Simulation summary

We ran GGA-PBE on Sr<sub>2</sub>H<sub>3</sub>I (P-3m1) (-1% [1-100] uniaxial strain) and found that its average lateral strain is 0.276 %.
We ran PBE+D3(BJ) on Mo2S3Se (P3m1) (+0.5% uniaxial strain along [11-20]) and found that its average lateral strain is -0.092 %.
When MoWTa<sub>2</sub>Se<sub>8</sub> (P3m1) (+0.75% [11-20] uniaxial strain) is calculated with PBE+D3(BJ), the average lateral strain is -0.145 %.
We ran GGA-PBEsol on chalcopyrite magnesium silicon phosphide (I-42d) (+0.8% [001] uniaxial strain) and found that its average lateral strain is -0.293 %.
When Ti2ZrS3Se3 (P3m1) (+4.5% uniaxial strain along [1-100]) is calculated with rev-vdW-DF2, the average lateral strain is -0.931 %.
We ran GGA-PBEsol on Fe<sub>7</sub>O<sub>8</sub> (R-3m) (-1.5% [0001] uniaxial strain) and found that its average lateral strain is 0.619 %.
When Ga3NAs2 (P3m1) (-1% uniaxial strain along [0001]) is calculated with GGA-PBE, the average lateral strain is 0.235 %.
We ran DFT-LDA on In<sub>3</sub>ScO<sub>6</sub> (R3) (-1% [11-20] uniaxial strain) and found that its average lateral strain is 0.377 %.